Computed values

Calculations on the solid-to-gas transition of Ru₃(CO)₁₂ (molecular solid, space group: P21/c, formula units per primitive cell: 4) with r2SCAN-D4//rev-vdW-DF2 (remark: the same calculation in rev-vdW-DF2 missed its lab check on differences between like compounds) yield a static energy of sublimation ΔE_sub, phonons and molecular vibrations excluded of 117.9 kJ/mol, a subl. enthalpy (298 K) of 111.9 kJ/mol and a D4 vdW part of the vibrationless sublimation energy of 80.3 kJ/mol.
With PBE0-D4//rev-vdW-DF2, we obtain for solid Sn(C5H4NSe)2(Me)2 (C5H4NSe has SMILES [Se-]c1ccccn1) (molecular crystal, space group Pna21, 8 formula units per primitive cell) (remark: the same calculation in rev-vdW-DF2 missed its lab check on differences between like compounds) a static energy of sublimation ΔE_sub, phonons and molecular vibrations excluded of 132.4 kJ/mol, a heat of sublimation at 298 K (approximated as static energy − 2RT) of 127.4 kJ/mol and a D4 vdW part of the vibrationless sublimation energy of 136.2 kJ/mol.
With r2SCAN-D4//rev-vdW-DF2, we obtain for solid Ru(cod)(acac)2 (molecular solid, space group: P21/c, formula units per primitive cell: 4) (remark: the same calculation in rev-vdW-DF2 missed its lab check on differences between like compounds) a static energy of sublimation ΔE_sub, phonons and molecular vibrations excluded of 117.0 kJ/mol, a heat of sublimation at 298 K (approximated as static energy − 2RT) of 112.1 kJ/mol and a D4 vdW part of the vibrationless sublimation energy of 78.7 kJ/mol.
With rev-vdW-DF2, we obtain for solid W(C5H12N2S)(CO)5 (C5H12N2S has SMILES CN(C)C(=S)N(C)C) (molecular crystal, space group P21/c, 4 formula units per primitive cell) (remark: this method missed its lab check on differences between like compounds; this functional's sublimation energies depend on the pseudopotentials) a static energy of sublimation ΔE_sub, phonons and molecular vibrations excluded of 134.1 kJ/mol, a subl. enthalpy (298 K) of 128.6 kJ/mol, an E(unrelaxed isolated molecule) − E(crystal per molecule) of 139.8 kJ/mol and a ΔE_relax (isolated molecule, crystal geometry → optimized geometry) of -5.7 kJ/mol.
Calculations on solid Zn(tmeda)(C3H9SSi)2 (C3H9SSi has SMILES C[Si](C)(C)[S-]) (molecular crystal, C2/c, Z = 6 (primitive cell), ordered model of the disordered structure) with rev-vdW-DF2 (remark: this method missed its lab check on differences between like compounds; this functional's sublimation energies depend on the pseudopotentials) yield a static energy of sublimation ΔE_sub, phonons and molecular vibrations excluded of 138.8 kJ/mol, a heat of sublimation at 298 K (approximated as static energy − 2RT) of 133.8 kJ/mol, an E(unrelaxed isolated molecule) − E(crystal per molecule) of 148.9 kJ/mol and a ΔE_relax (isolated molecule, crystal geometry → optimized geometry) of -10.1 kJ/mol.
With PBE0-D4//rev-vdW-DF2, we obtain for solid Hf(C6H6NO)2(NMe2)2 (C6H6NO has SMILES Cc1cccc([O-])n1) (molecular crystal, space group P-1, 2 formula units per primitive cell, hypothetical packing copied from the Ti analogue) (remark: the same calculation in rev-vdW-DF2 missed its lab check on differences between like compounds) a static energy of sublimation ΔE_sub, phonons and molecular vibrations excluded of 116.0 kJ/mol, a heat of sublimation at 298 K (approximated as static energy − 2RT) of 111.0 kJ/mol and a D4 vdW part of the vibrationless sublimation energy of 129.5 kJ/mol.
Calculations on solid Sr(C5Me5)2(C4H10O) (C4H10O has SMILES CCOCC) (molecular crystal, space group P212121, 4 formula units per primitive cell, an ordered model of a disordered crystal) with r2SCAN-D4//rev-vdW-DF2 (remark: the same calculation in rev-vdW-DF2 missed its lab check on differences between like compounds) yield a static energy of sublimation ΔE_sub, phonons and molecular vibrations excluded of 128.6 kJ/mol, a heat of sublimation at 298 K (approximated as static energy − 2RT) of 123.7 kJ/mol and a D4 vdW part of the vibrationless sublimation energy of 80.6 kJ/mol.
Calculations on solid Zn(C19H27N2)(Me) (C19H27N2 has SMILES c1ccc([N-]C2CCCCC2)c(=NC2CCCCC2)cc1) (molecular crystal, space group P-1, 4 formula units per primitive cell) with r2SCAN-D4//rev-vdW-DF2 (remark: the same calculation in rev-vdW-DF2 missed its lab check on differences between like compounds) yield a static energy of sublimation ΔE_sub, phonons and molecular vibrations excluded of 131.0 kJ/mol, a heat of sublimation at 298 K (approximated as static energy − 2RT) of 126.0 kJ/mol and a D4 vdW part of the vibrationless sublimation energy of 90.1 kJ/mol.
Calculations on solid La(diglyme)(hfac)3 (hypothetical molecular crystal isostructural with the Pr analogue, space group P21/c, 4 f.u. per primitive cell, ordered approximation to a disordered crystal) with r2SCAN-D4//rev-vdW-DF2 (remark: the same calculation in rev-vdW-DF2 missed its lab check on differences between like compounds) yield a static energy of sublimation ΔE_sub, phonons and molecular vibrations excluded of 153.2 kJ/mol, a heat of sublimation at 298 K (approximated as static energy − 2RT) of 148.2 kJ/mol and a D4 vdW part of the vibrationless sublimation energy of 89.6 kJ/mol.
With r2SCAN-D4//rev-vdW-DF2, we obtain for solid Al(C7H9N)Cl3 (C7H9N has SMILES Cc1cncc(C)c1) (molecular crystal, space group P-1, 2 formula units per primitive cell, hypothetical packing copied from the Ga analogue) (remark: the same calculation in rev-vdW-DF2 missed its lab check on differences between like compounds) a static energy of sublimation ΔE_sub, phonons and molecular vibrations excluded of 115.6 kJ/mol, a subl. enthalpy (298 K) of 109.0 kJ/mol and a D4 vdW part of the vibrationless sublimation energy of 53.0 kJ/mol.
Calculations on solid Zn(C7H9N)2(C5H9OS)2 (C7H9N has SMILES Cc1cncc(C)c1, C5H9OS has SMILES CC(C)(C)C(=O)[S-]) (molecular crystal, space group P-1, 2 formula units per primitive cell, an ordered model of a disordered crystal) with rev-vdW-DF2 (remark: this method missed its lab check on differences between like compounds; this functional's sublimation energies depend on the pseudopotentials) yield a static energy of sublimation ΔE_sub, phonons and molecular vibrations excluded of 194.7 kJ/mol, a heat of sublimation at 298 K (approximated as static energy − 2RT) of 189.7 kJ/mol, an E(unrelaxed isolated molecule) − E(crystal per molecule) of 218.2 kJ/mol and a ΔE_relax (isolated molecule, crystal geometry → optimized geometry) of -23.5 kJ/mol.
Calculations on the sublimation Zr2(C8H13O3)2(OiPr)6(s) → Zr2(C8H13O3)2(OiPr)6(g) (C8H13O3 has SMILES CC([O-])=CC(=O)OC(C)(C)C) (molecular solid, space group: P1̄, formula units per primitive cell: 2) with r2SCAN+rVV10//rev-vdW-DF2 (remark: the same calculation in rev-vdW-DF2 missed its lab check on differences between like compounds) yield a static energy of sublimation ΔE_sub, phonons and molecular vibrations excluded of 190.7 kJ/mol and a subl. enthalpy (298 K) of 187.7 kJ/mol.
Calculations on solid Ti(C12H26N2O2)(OiPr)2 (C12H26N2O2 has SMILES CN(CCN(C)CC(C)(C)[O-])CC(C)(C)[O-]) (molecular solid, space group: P1̄, formula units per primitive cell: 2) with rev-vdW-DF2 (remark: this method missed its lab check on differences between like compounds; this functional's sublimation energies depend on the pseudopotentials) yield a static energy of sublimation ΔE_sub, phonons and molecular vibrations excluded of 123.0 kJ/mol, a heat of sublimation at 298 K (approximated as static energy − 2RT) of 118.0 kJ/mol, an E(unrelaxed isolated molecule) − E(crystal per molecule) of 125.8 kJ/mol and a ΔE_relax (isolated molecule, crystal geometry → optimized geometry) of -2.8 kJ/mol.
With PBE0-D4//rev-vdW-DF2, we obtain for solid Cu(C8H5F3NO)2 (C8H5F3NO has SMILES [O-]C(=Cc1ccccn1)C(F)(F)F) (molecular solid, space group: P1̄, formula units per primitive cell: 2) (remark: the same calculation in rev-vdW-DF2 missed its lab check on differences between like compounds) a static energy of sublimation ΔE_sub, phonons and molecular vibrations excluded of 139.2 kJ/mol, a subl. enthalpy (298 K) of 135.1 kJ/mol and a D4 vdW part of the vibrationless sublimation energy of 152.2 kJ/mol.
Calculations on the sublimation 1/2 Ga2(C6H12NO)2(Me)4(s) → GaC8H18NO(g) (C6H12NO has SMILES CC([O-])=NC(C)(C)C) (molecular crystal, space group P-1, hypothetical packing copied from the Al analogue) with r2SCAN-D4//rev-vdW-DF2 (remark: the same calculation in rev-vdW-DF2 missed its lab check on differences between like compounds; a free molecule has an imaginary mode) yield a static energy of sublimation ΔE_sub, phonons and molecular vibrations excluded of 79.8 kJ/mol and a subl. enthalpy (298 K) of 74.5 kJ/mol.
Calculations on solid Mg(thd)2(en) (molecular crystal, P1̄, Z = 4 (primitive cell), ordered model of the disordered structure) with PBE0-D4//rev-vdW-DF2 (remark: the same calculation in rev-vdW-DF2 missed its lab check on differences between like compounds) yield a static energy of sublimation ΔE_sub, phonons and molecular vibrations excluded of 135.6 kJ/mol, a heat of sublimation at 298 K (approximated as static energy − 2RT) of 130.6 kJ/mol and a D4 vdW part of the vibrationless sublimation energy of 143.9 kJ/mol.
Calculations on solid Mo(C11H19N2)3(NMe2) (C11H19N2 has SMILES CC(C)(C)c1cc(C(C)(C)C)[n-]n1) (molecular crystal, space group P-1, 2 formula units per primitive cell, an ordered model of a disordered crystal) with rev-vdW-DF2 (remark: this method missed its lab check on differences between like compounds; this functional's sublimation energies depend on the pseudopotentials) yield a static energy of sublimation ΔE_sub, phonons and molecular vibrations excluded of 167.5 kJ/mol, a heat of sublimation at 298 K (approximated as static energy − 2RT) of 162.6 kJ/mol, an E(unrelaxed isolated molecule) − E(crystal per molecule) of 179.3 kJ/mol and a ΔE_relax (isolated molecule, crystal geometry → optimized geometry) of -11.8 kJ/mol.
With r2SCAN+rVV10//rev-vdW-DF2, we obtain for solid Hf(C8H8F3)2Cl2 (C8H8F3 has SMILES FC(F)(F)CC[c-]1cccc1) (hypothetical molecular crystal, C2/c, primitive cell containing 2 f.u., structure prototype: the Zr analog) (remark: the same calculation in rev-vdW-DF2 missed its lab check on differences between like compounds) a static energy of sublimation ΔE_sub, phonons and molecular vibrations excluded of 170.5 kJ/mol and a heat of sublimation at 298 K (approximated as static energy − 2RT) of 165.5 kJ/mol.
Calculations on the sublimation 1/3 Ga3(CH4N)3H6(s) → GaCH6N(g) (CH4N has SMILES C[NH-]) (molecular crystal, space group Pna21, 4 formula units per primitive cell) with rev-vdW-DF2 (remark: this method missed its lab check on differences between like compounds; this functional's sublimation energies depend on the pseudopotentials) yield a static energy of sublimation ΔE_sub, phonons and molecular vibrations excluded of 133.7 kJ/mol and a heat of sublimation at 298 K (approximated as static energy − 2RT) of 128.7 kJ/mol.
With PBE0-D4//rev-vdW-DF2, we obtain for solid Hf(C8H14NO2)2(OtBu)2 (C8H14NO2 has SMILES CC1(C)COC(C(C)(C)[O-])=N1) (molecular solid, space group: P21/c, formula units per primitive cell: 4) (remark: the same calculation in rev-vdW-DF2 missed its lab check on differences between like compounds) a static energy of sublimation ΔE_sub, phonons and molecular vibrations excluded of 113.2 kJ/mol, a heat of sublimation at 298 K (approximated as static energy − 2RT) of 108.2 kJ/mol and a D4 vdW part of the vibrationless sublimation energy of 129.3 kJ/mol.
With r2SCAN-D4//rev-vdW-DF2, we obtain for solid Ti(C14H16Ge) (C14H16Ge has SMILES [CH3][Ge]([CH3])([C]1=CC=CC=C[CH-]1)[c-]1cccc1) (molecular crystal, orthorhombic, sp. gr. Pnma, 4 f.u. per unit cell) (remark: the same calculation in rev-vdW-DF2 missed its lab check on differences between like compounds) a static energy of sublimation ΔE_sub, phonons and molecular vibrations excluded of 99.2 kJ/mol, a heat of sublimation at 298 K (approximated as static energy − 2RT) of 94.2 kJ/mol and a D4 vdW part of the vibrationless sublimation energy of 61.4 kJ/mol.
Calculations on solid Sn(hmds)(C7H11N2) (C7H11N2 has SMILES CN(C)Cc1ccc[n-]1) (molecular solid, space group: P21/c, formula units per primitive cell: 4) with r2SCAN-D4//rev-vdW-DF2 (remark: the same calculation in rev-vdW-DF2 missed its lab check on differences between like compounds) yield a static energy of sublimation ΔE_sub, phonons and molecular vibrations excluded of 114.5 kJ/mol, a heat of sublimation at 298 K (approximated as static energy − 2RT) of 109.5 kJ/mol and a D4 vdW part of the vibrationless sublimation energy of 75.5 kJ/mol.
With rev-vdW-DF2, we obtain for solid Mo(C16H20)(Me)2 (C16H20 has SMILES CC(C)(c1ccc[cH-]1)C(C)(C)c1ccc[cH-]1) (molecular crystal, space group P21/c, 4 formula units per primitive cell, hypothetical packing copied from the W analogue) (remark: this method missed its lab check on differences between like compounds; this functional's sublimation energies depend on the pseudopotentials) a static energy of sublimation ΔE_sub, phonons and molecular vibrations excluded of 118.1 kJ/mol, a heat of sublimation at 298 K (approximated as static energy − 2RT) of 113.2 kJ/mol, an E(unrelaxed isolated molecule) − E(crystal per molecule) of 120.1 kJ/mol and a ΔE_relax (isolated molecule, crystal geometry → optimized geometry) of -1.9 kJ/mol.
Calculations on solid Ti(C16H22N2Si)(NMe2)2 (C16H22N2Si has SMILES Cc1c(C)c(C)[c-]([Si](C)(C)[N-]c2ccccn2)c1C) (molecular crystal, space group P21/c, 4 formula units per primitive cell) with rev-vdW-DF2 (remark: this method missed its lab check on differences between like compounds; this functional's sublimation energies depend on the pseudopotentials) yield a static energy of sublimation ΔE_sub, phonons and molecular vibrations excluded of 141.8 kJ/mol, a heat of sublimation at 298 K (approximated as static energy − 2RT) of 136.8 kJ/mol, an E(unrelaxed isolated molecule) − E(crystal per molecule) of 148.0 kJ/mol and a ΔE_relax (isolated molecule, crystal geometry → optimized geometry) of -6.2 kJ/mol.
Calculations on solid Ni(C12H28NP2STe)2 (C12H28NP2STe has SMILES CC(C)P(=S)(N=P([Te-])(C(C)C)C(C)C)C(C)C) (molecular crystal, space group P-1, 1 formula unit per primitive cell) with rev-vdW-DF2 (remark: this method missed its lab check on differences between like compounds; this functional's sublimation energies depend on the pseudopotentials) yield a static energy of sublimation ΔE_sub, phonons and molecular vibrations excluded of 228.6 kJ/mol, a subl. enthalpy (298 K) of 225.8 kJ/mol, an E(unrelaxed isolated molecule) − E(crystal per molecule) of 241.1 kJ/mol and a ΔE_relax (isolated molecule, crystal geometry → optimized geometry) of -12.5 kJ/mol.
With r2SCAN-D4//rev-vdW-DF2, we obtain for the sublimation 1/2 Al2(dmap)2(Me)4(s) → AlC7H18NO(g) (hypothetical molecular crystal isostructural with the In analogue, space group P21/c, 4 f.u. per primitive cell, ordered approximation to a disordered crystal) (remark: the same calculation in rev-vdW-DF2 missed its lab check on differences between like compounds) a static energy of sublimation ΔE_sub, phonons and molecular vibrations excluded of 120.0 kJ/mol and a heat of sublimation at 298 K (approximated as static energy − 2RT) of 115.0 kJ/mol.
Calculations on solid In(dmap)2(Me) (hypothetical molecular crystal, P1̄, primitive cell containing 2 f.u., structure prototype: the Ga analog) with rev-vdW-DF2 (remark: this method missed its lab check on differences between like compounds; this functional's sublimation energies depend on the pseudopotentials) yield a static energy of sublimation ΔE_sub, phonons and molecular vibrations excluded of 107.9 kJ/mol, a heat of sublimation at 298 K (approximated as static energy − 2RT) of 102.9 kJ/mol, an E(unrelaxed isolated molecule) − E(crystal per molecule) of 111.2 kJ/mol and a ΔE_relax (isolated molecule, crystal geometry → optimized geometry) of -3.3 kJ/mol.
Calculations on solid Rh(C6H4F3)(PMe3)(C2H4) (C6H4F3 has SMILES FC(F)(F)[c-]1cccc1) (molecular crystal of Pbca symmetry, primitive cell containing 8 formula units) with PBE0-D4//rev-vdW-DF2 (remark: the same calculation in rev-vdW-DF2 missed its lab check on differences between like compounds) yield a static energy of sublimation ΔE_sub, phonons and molecular vibrations excluded of 96.4 kJ/mol, a heat of sublimation at 298 K (approximated as static energy − 2RT) of 91.5 kJ/mol and a D4 vdW part of the vibrationless sublimation energy of 96.2 kJ/mol.
Calculations on solid Al(py)Cl3 (hypothetical molecular crystal, P21/c, primitive cell containing 4 f.u., structure prototype: the Ga analog) with r2SCAN-D4//rev-vdW-DF2 (remark: the same calculation in rev-vdW-DF2 missed its lab check on differences between like compounds) yield a static energy of sublimation ΔE_sub, phonons and molecular vibrations excluded of 109.4 kJ/mol, a heat of sublimation at 298 K (approximated as static energy − 2RT) of 104.5 kJ/mol and a D4 vdW part of the vibrationless sublimation energy of 45.3 kJ/mol.
Calculations on solid In(hfac)3 (hypothetical molecular crystal, P21/c, primitive cell containing 4 f.u., structure prototype: the Cr analog) with PBE0-D4//rev-vdW-DF2 (remark: the same calculation in rev-vdW-DF2 missed its lab check on differences between like compounds) yield a static energy of sublimation ΔE_sub, phonons and molecular vibrations excluded of 106.7 kJ/mol, a heat of sublimation at 298 K (approximated as static energy − 2RT) of 101.7 kJ/mol and a D4 vdW part of the vibrationless sublimation energy of 127.6 kJ/mol.
With r2SCAN+rVV10//rev-vdW-DF2, we obtain for solid Y(C5Me5)2(allyl) (molecular solid, space group: P21/c, formula units per primitive cell: 4) (remark: the same calculation in rev-vdW-DF2 missed its lab check on differences between like compounds) a static energy of sublimation ΔE_sub, phonons and molecular vibrations excluded of 133.6 kJ/mol and a heat of sublimation at 298 K (approximated as static energy − 2RT) of 128.6 kJ/mol.
Calculations on the sublimation 1/3 Sn3(Me)6S3(s) → SnC2H6S(g) (molecular solid, space group P43212, 4 formula units in the primitive cell) with r2SCAN-D4//rev-vdW-DF2 (remark: the same calculation in rev-vdW-DF2 missed its lab check on differences between like compounds) yield a static energy of sublimation ΔE_sub, phonons and molecular vibrations excluded of 216.7 kJ/mol and a heat of sublimation at 298 K (approximated as static energy − 2RT) of 211.7 kJ/mol.